Compound	Case	Functional	Maximum restoring force on the H atom [eV/Å]	Upward displacement of the H atom at maximum force [angstrom]	Ejection angle from the surface normal as the H clears the surface [°]	Lateral translational energy of H upon detachment from the surface [eV]	Slab kinetic energy as the H atom clears the surface [eV]	Maximum substrate atom displacement at the moment of H escape [angstrom]
initially clean asymmetric-dimer Si(100)-p(2×2) with H added to a coverage of 8.5 × 10¹⁴ atoms/cm²	recoil ejection of H from the surface, PKA: outermost H with 1 H–Si bond to the surface, E_PKA = 3.702 eV, direction: outward normal, cell: 1.18 nm², temperature: 0 K, one trajectory	r2SCAN molecular dynamics	2.89	0.53	26	0.04	0.03	0.08